Computed values

According to DFT (PBEsol), ZrTi$_2$NiSi$_4$ [Pm] (biaxially strained by -3.6% in the (001) plane, cell otherwise fixed) has a calculated band gap of 0.0 eV.
At the BLYP level, Sr$_2$IrPtSi$_2$ [P-4m2] (shear strain of +1.8% between the [100] and [001] directions) shows a calculated band gap of 0.0 eV.
At the hybrid DFT (HSE06) level, Pb$_4$SnSTe$_4$ [I4/mmm] (under uniaxial strain of -2.4% in the [001] direction, other dimensions fixed) shows a calculated band gap of 0.6 eV.
According to DFT (r2SCAN), CoPtBr6 [C2/m] (spins alternating (001) planes) has a maximum local spin moment of 2.565 μB.
According to OFR2, Nb$_4$CrMoB$_4$ [P4/m] has a formation energy from the elements of -0.7 eV/atom.
At the PET-OMat-S (machine-learned potential) level, TaPd$_2$Cu [I4/mmm] (remark: without LO-TO splitting) shows a highest Γ-point phonon frequency of 215 1/cm.
At the DFT (r2SCAN) level, HfZr$_3$Si$_8$ [Pm] shows a DOS near E$_F$ (about ±0.4 eV) of 0.252 states/eV per atom and a total-energy difference E − E(ordered Cm) of 0.018 meV/atom.
At the DFT (PBEsol) level, hexagonal SrNiO3 [P63/mmc] (+2.4% biaxial strain in the (11-20) plane, other dimensions held) (remark: doubtful) shows a direction-averaged hole mass m$_h$ (harmonic mean) of 3.389 mₑ.
According to DFT (PBEsol), CrGaBr$_2$F [P4/mmm] (NM calculation) has a DOS near E$_F$ (about ±0.4 eV) of 1.388 states/eV per atom and an energy relative to the FM-initialized state of 1913 meV per Cr atom.
At the HISS level, C20H8Cl4N2 [P21/c] (at 1 GPa) shows a calculated band gap of 0.9 eV.
At the EAM (force field) level, W$_7$Ni [Im-3m] shows a frequency of the lowest Γ-point optical mode (negative values denote imaginary frequencies) of 108.2 1/cm.
At the DFT (PBEsol) level, Pt9LiAg2 [P-3m1] (+1.6% biaxial strain in the (0001) plane) shows a DOS near E$_F$ (about ±0.4 eV) of 0.812 states/eV per atom, an E(ε) − E(0) of 8.067 meV/atom and a mean biaxial stress (tension positive) of 5.429 GPa.
At the r2SCAN+rVV10 level, Ge$_3$Si$_3$C$_4$ [R3m] shows a V/N of 13 Å3/atom.
According to PET-OMat-S (machine-learned potential), CaRuN$_3$ [Cmcm] has a V/N of 14 Å3/atom.
According to PBEsol+DMFT, SrRh$_4$P$_3$ [P4/mmm] has a calculated band gap of 0.0 eV.
According to MACE-MPA-0 (machine-learned potential), CsMnVCl6 [P312] has a V/N of 32 Å3/atom.